DFT results

[r2SCAN + defect scattering theory] scandium trialuminide (Pm-3m), sulfur interstitial (remark: not checked against measurements; a host atom left its site as it relaxed): dρ_0/dc (c → 0) = 22.2 μΩ cm per at.%